Relaxed structures from a DFT study of the reaction O-Zr(NMe2)3* + H2O → O-Zr(NMe2)2(OH)* + HNMe2 (co-reactant's ligand exchange; following O-H* + Zr(NMe2)4 → O-Zr(NMe2)3* + HNMe2; the grafted Zr is bonded to two O of the surface) on hydroxylated monoclinic HfO2(-111), with 2.3 terminal OH and 2.3 bridging OH per nm²

They can include metastable forms and reference structures, such as a clean host or a free molecule. Learned potentials proposed many of the starting structures, and made any amorphous part.

A slab (C4H24Hf36N2O79Zr), relaxed in r2SCAN+rVV10 with the first 45 atoms held:
146
Lattice="11.8704 0 0 -4.9449 11.0328 0 0 0 30" pbc="T T F"
H 5.751 0.775 6.004
H 0.148 4.439 6
H 6.411 8.122 6.001
O 6.536 0.742 6.556
O 0.933 4.409 6.553
O 7.196 8.091 6.554
H 7.313 2.317 6.789
H 1.708 5.995 6.787
H -3.897 9.674 6.787
O 7.827 3.063 7.194
O 2.221 6.74 7.193
O -3.384 10.418 7.194
O 10.59 0.437 7.717
O 4.985 4.115 7.717
O -0.62 7.793 7.717
O 4.18 0.523 7.891
O -1.425 4.201 7.891
O 4.84 7.878 7.891
O 1.743 1.992 8.309
Hf 9.5 2.307 8.263
O 8.008 5.67 8.308
Hf 3.895 5.984 8.263
O 2.403 9.348 8.307
Hf -1.71 9.662 8.263
Hf 6.26 0.164 8.485
O 8.253 0.694 8.528
Hf 3.756 2.563 8.468
Hf 0.655 3.841 8.484
O 2.648 4.372 8.528
Hf -1.849 6.241 8.467
Hf 6.92 7.519 8.484
O -2.957 8.05 8.527
Hf 4.416 9.918 8.467
Hf 0.508 0.409 8.787
Hf 6.774 4.087 8.787
Hf 1.168 7.764 8.787
O 5.817 2.116 9.188
O 0.213 5.793 9.187
O 6.478 9.47 9.187
O -0.556 2.245 9.378
O 5.71 5.923 9.378
O 0.104 9.6 9.378
O 8.502 3.201 9.728
O 2.897 6.879 9.728
O -2.708 10.556 9.728
O 3.694 2.756 10.43
O -1.91 6.451 10.441
O 4.365 10.118 10.433
O 6.607 0.145 10.786
O 1.003 3.825 10.788
O 7.287 7.509 10.807
O 0.209 0.291 10.941
O 6.472 3.98 10.936
O 0.863 7.66 10.946
Hf 5.492 1.975 11.289
Hf -0.131 5.667 11.32
Hf 6.158 9.329 11.295
Hf -0.268 2.275 11.536
Hf 6.001 5.962 11.538
O 4.223 0.414 11.627
O -1.385 4.082 11.61
O 4.886 7.772 11.609
Hf 0.388 9.635 11.588
O 9.624 1.675 11.666
Hf 8.511 3.486 11.747
O 4.019 5.365 11.663
Hf 2.902 7.178 11.743
O -1.586 9.034 11.696
Hf -2.688 10.848 11.752
Hf 8.358 0.117 11.975
Hf 2.754 3.806 11.962
Hf -2.813 7.45 12.028
O 2.433 9.158 12.348
O 1.772 1.788 12.351
O 8.035 5.464 12.363
O 7.226 1.943 12.497
O 1.629 5.637 12.502
O -3.964 9.309 12.539
O 4.555 3.02 12.827
O 5.212 10.358 12.843
O -1.066 6.639 12.888
O -0.281 2.531 13.568
O 5.979 6.216 13.569
O 0.367 9.885 13.618
O 8.793 3.479 13.896
O 3.205 7.201 13.902
O 2.418 3.683 14.042
O -2.391 10.898 13.968
O -3.176 7.326 14.144
O 3.093 11.026 14.075
Hf 1.469 1.698 14.494
Hf 7.728 5.341 14.486
Hf 2.108 9.038 14.488
O 6.253 8.75 14.736
O 5.588 1.426 14.764
Hf 7.588 1.925 14.8
Hf 4.494 3.263 14.779
O -0.004 5.04 14.8
Hf 1.98 5.605 14.779
Hf -3.651 9.298 14.753
Hf 5.139 10.567 14.802
O 0.233 0.098 14.993
Hf -1.273 3.433 15.035
O 6.509 3.782 15.003
Hf -1.109 6.822 14.969
Hf 4.99 7.155 15.018
O 0.92 7.432 15.001
Hf -0.606 10.92 15.147
O 9.662 1.557 15.426
O 4.057 5.267 15.405
O -1.526 8.912 15.429
O 3.249 1.787 15.549
O 9.483 5.235 15.54
O 3.927 9.015 15.562
O 0.417 2.689 16.102
O 6.67 6.387 16.104
O 1.171 10.075 16.067
H 0.943 3.447 16.477
H 7.183 7.125 16.492
H 1.66 10.809 16.515
O 7.321 1.376 16.748
O 1.762 4.946 16.717
O -3.804 8.777 16.761
H 2.604 4.863 17.175
O -1.253 10.787 17.219
H 8.133 1.341 17.26
N -1.017 6.964 17.337
H 0.49 8.481 17.417
H 3.373 0.586 17.581
Zr -2.081 8.87 17.578
H 1.076 6.857 17.712
H -2.432 5.5 17.896
C 0.231 7.526 17.897
H -0.74 4.968 17.995
C -1.422 5.815 18.154
H 0.142 7.67 18.984
H -1.391 6.067 19.222
H 7.522 8.295 19.504
N -2.367 8.991 19.624
H -0.479 9.78 20.106
C -3.623 8.626 20.252
C -1.407 9.467 20.595
H -4.065 9.476 20.794
H -3.491 7.81 20.977
H -1.794 10.332 21.154
H -1.152 8.692 21.334

A slab (C4H24Hf36N2O79Zr), relaxed in r2SCAN+rVV10 with the first 45 atoms held:
146
Lattice="11.8704 0 0 -4.9449 11.0328 0 0 0 30" pbc="T T F"
H 5.751 0.775 6.004
H 0.148 4.439 6
H 6.411 8.122 6.001
O 6.536 0.742 6.556
O 0.933 4.409 6.553
O 7.196 8.091 6.554
H 7.313 2.317 6.789
H 1.708 5.995 6.787
H -3.897 9.674 6.787
O 7.827 3.063 7.194
O 2.221 6.74 7.193
O -3.384 10.418 7.194
O 10.59 0.437 7.717
O 4.985 4.115 7.717
O -0.62 7.793 7.717
O 4.18 0.523 7.891
O -1.425 4.201 7.891
O 4.84 7.878 7.891
O 1.743 1.992 8.309
Hf 9.5 2.307 8.263
O 8.008 5.67 8.308
Hf 3.895 5.984 8.263
O 2.403 9.348 8.307
Hf -1.71 9.662 8.263
Hf 6.26 0.164 8.485
O 8.253 0.694 8.528
Hf 3.756 2.563 8.468
Hf 0.655 3.841 8.484
O 2.648 4.372 8.528
Hf -1.849 6.241 8.467
Hf 6.92 7.519 8.484
O -2.957 8.05 8.527
Hf 4.416 9.918 8.467
Hf 0.508 0.409 8.787
Hf 6.774 4.087 8.787
Hf 1.168 7.764 8.787
O 5.817 2.116 9.188
O 0.213 5.793 9.187
O 6.478 9.47 9.187
O -0.556 2.245 9.378
O 5.71 5.923 9.378
O 0.104 9.6 9.378
O 8.502 3.201 9.728
O 2.897 6.879 9.728
O -2.708 10.556 9.728
O 3.694 2.756 10.43
O -1.91 6.451 10.441
O 4.365 10.118 10.433
O 6.607 0.145 10.786
O 1.003 3.825 10.788
O 7.287 7.509 10.807
O 0.209 0.291 10.941
O 6.472 3.98 10.935
O 0.863 7.66 10.946
Hf 5.492 1.975 11.289
Hf -0.131 5.667 11.32
Hf 6.158 9.329 11.295
Hf -0.268 2.275 11.536
Hf 6.001 5.962 11.538
O 4.223 0.414 11.627
O -1.385 4.081 11.61
O 4.886 7.772 11.609
Hf 0.388 9.635 11.588
O 9.625 1.674 11.666
Hf 8.511 3.486 11.747
O 4.019 5.365 11.663
Hf 2.902 7.179 11.743
O -1.586 9.034 11.696
Hf -2.688 10.848 11.752
Hf 8.358 0.117 11.975
Hf 2.754 3.806 11.962
Hf -2.813 7.449 12.029
O 2.433 9.158 12.347
O 1.773 1.788 12.351
O 8.035 5.464 12.363
O 7.226 1.943 12.497
O 1.629 5.637 12.502
O -3.964 9.309 12.538
O 4.555 3.02 12.827
O 5.212 10.357 12.843
O -1.066 6.639 12.888
O -0.281 2.531 13.568
O 5.979 6.216 13.569
O 0.367 9.886 13.618
O 8.794 3.479 13.896
O 3.205 7.2 13.902
O 2.418 3.683 14.042
O -2.391 10.898 13.969
O -3.175 7.326 14.146
O 3.094 11.026 14.075
Hf 1.469 1.698 14.494
Hf 7.728 5.34 14.487
Hf 2.107 9.038 14.488
O 6.254 8.749 14.736
O 5.588 1.426 14.764
Hf 7.588 1.924 14.8
Hf 4.495 3.262 14.779
O -0.004 5.04 14.8
Hf 1.981 5.605 14.779
Hf -3.651 9.298 14.755
Hf 5.139 10.567 14.802
O 0.233 0.098 14.992
Hf -1.273 3.434 15.035
O 6.51 3.781 15.004
Hf -1.109 6.822 14.97
Hf 4.99 7.154 15.019
O 0.919 7.432 15.001
Hf -0.606 10.92 15.147
O 9.661 1.557 15.426
O 4.057 5.266 15.405
O -1.524 8.913 15.429
O 3.249 1.787 15.549
O 9.483 5.234 15.54
O 3.926 9.015 15.562
O 0.417 2.689 16.102
O 6.67 6.386 16.105
O 1.171 10.076 16.067
H 0.943 3.446 16.478
H 7.183 7.123 16.494
H 1.661 10.812 16.513
O 7.32 1.373 16.747
O 1.762 4.947 16.718
O -3.802 8.782 16.762
H 2.603 4.863 17.175
O -1.251 10.788 17.221
H 8.131 1.339 17.261
N -1.018 6.964 17.335
H 0.487 8.483 17.416
H 3.371 0.589 17.575
Zr -2.078 8.872 17.578
H 1.075 6.859 17.711
H -2.434 5.502 17.894
C 0.229 7.527 17.895
H -0.743 4.97 18.001
C -1.426 5.818 18.154
H 0.138 7.671 18.982
H -1.398 6.074 19.221
H 7.544 8.237 19.507
N -2.361 8.976 19.625
H -0.489 9.802 20.106
C -3.602 8.567 20.256
C -1.403 9.455 20.597
H -4.058 9.392 20.822
H -3.444 7.736 20.96
H -1.807 10.298 21.178
H -1.121 8.672 21.317

A slab (C4H24Hf36N2O79Zr), relaxed in r2SCAN+rVV10 with the first 45 atoms held:
146
Lattice="11.8704 0 0 -4.9449 11.0328 0 0 0 30" pbc="T T F"
H 5.751 0.775 6.004
H 0.148 4.439 6
H 6.411 8.122 6.001
O 6.536 0.742 6.556
O 0.933 4.409 6.553
O 7.196 8.091 6.554
H 7.313 2.317 6.789
H 1.708 5.995 6.787
H -3.897 9.674 6.787
O 7.827 3.063 7.194
O 2.221 6.74 7.193
O -3.384 10.418 7.194
O 10.59 0.437 7.717
O 4.985 4.115 7.717
O -0.62 7.793 7.717
O 4.18 0.523 7.891
O -1.425 4.201 7.891
O 4.84 7.878 7.891
O 1.743 1.992 8.309
Hf 9.5 2.307 8.263
O 8.008 5.67 8.308
Hf 3.895 5.984 8.263
O 2.403 9.348 8.307
Hf -1.71 9.662 8.263
Hf 6.26 0.164 8.485
O 8.253 0.694 8.528
Hf 3.756 2.563 8.468
Hf 0.655 3.841 8.484
O 2.648 4.372 8.528
Hf -1.849 6.241 8.467
Hf 6.92 7.519 8.484
O -2.957 8.05 8.527
Hf 4.416 9.918 8.467
Hf 0.508 0.409 8.787
Hf 6.774 4.087 8.787
Hf 1.168 7.764 8.787
O 5.817 2.116 9.188
O 0.213 5.793 9.187
O 6.478 9.47 9.187
O -0.556 2.245 9.378
O 5.71 5.923 9.378
O 0.104 9.6 9.378
O 8.502 3.201 9.728
O 2.897 6.879 9.728
O -2.708 10.556 9.728
O 3.696 2.755 10.43
O -1.909 6.452 10.44
O 4.362 10.117 10.432
O 6.606 0.145 10.789
O 1.006 3.824 10.788
O 7.286 7.506 10.804
O 0.208 0.291 10.94
O 6.474 3.981 10.936
O 0.864 7.662 10.948
Hf 5.493 1.972 11.287
Hf -0.129 5.668 11.317
Hf 6.159 9.328 11.294
Hf -0.269 2.274 11.532
Hf 6.001 5.962 11.538
O 4.223 0.413 11.63
O -1.385 4.083 11.605
O 4.885 7.772 11.609
Hf 0.386 9.638 11.603
O 9.623 1.677 11.663
Hf 8.511 3.489 11.746
O 4.019 5.365 11.663
Hf 2.901 7.18 11.743
O -1.585 9.032 11.697
Hf -2.687 10.841 11.754
Hf 8.359 0.118 11.973
Hf 2.756 3.806 11.959
Hf -2.815 7.451 12.026
O 1.776 1.781 12.349
O 8.037 5.468 12.364
O 2.428 9.16 12.353
O 7.225 1.944 12.5
O 1.63 5.638 12.5
O -3.965 9.306 12.529
O 4.563 3.018 12.825
O 5.21 10.36 12.839
O -1.062 6.64 12.884
O -0.279 2.533 13.561
O 5.98 6.215 13.569
O 0.356 9.89 13.638
O 8.797 3.483 13.893
O 3.206 7.202 13.9
O 2.42 3.683 14.036
O -2.391 10.88 13.986
O -3.163 7.332 14.144
O 3.094 11.028 14.074
Hf 1.469 1.691 14.479
Hf 7.73 5.345 14.487
Hf 2.1 9.042 14.486
O 6.247 8.749 14.72
O 5.597 1.424 14.798
Hf 7.593 1.927 14.795
Hf 4.502 3.259 14.773
O 0.002 5.039 14.793
Hf 1.988 5.603 14.772
Hf -3.658 9.292 14.768
Hf 5.137 10.565 14.798
O 0.227 0.1 14.99
Hf -1.269 3.433 15.03
O 6.516 3.782 15.005
Hf -1.099 6.816 14.959
Hf 4.989 7.156 15.018
O 0.922 7.432 14.997
Hf -0.618 10.929 15.21
O 9.668 1.56 15.419
O 4.061 5.264 15.4
O 3.257 1.776 15.509
O 9.489 5.238 15.536
O -1.525 8.916 15.482
O 3.924 9.016 15.562
O 0.423 2.687 16.092
O 6.674 6.394 16.1
O 1.181 10.091 16.079
H 0.952 3.443 16.466
H 7.179 7.134 16.498
H 1.705 10.833 16.481
O 7.357 1.361 16.747
O 1.771 4.934 16.709
O -3.809 8.794 16.748
H 1.663 0.401 17.238
H 8.185 1.322 17.234
H 2.615 4.854 17.163
N -0.962 6.921 17.321
H 0.525 8.445 17.366
N -1.239 10.829 17.498
Zr -2.066 8.785 17.589
H 1.125 6.837 17.712
C 2.512 0.573 17.904
H 2.718 1.647 17.887
H -0.662 4.918 17.94
H -2.36 5.445 17.894
C 0.275 7.505 17.874
C -1.344 5.758 18.13
H 5.129 1.146 18.328
H 0.677 10.488 18.35
C 4.77 0.12 18.467
H 2.203 0.298 18.922
H 0.177 7.682 18.956
H -1.287 5.997 19.199
H 4.39 0.022 19.491
O -2.335 8.639 19.522
H -2.488 8.512 20.454
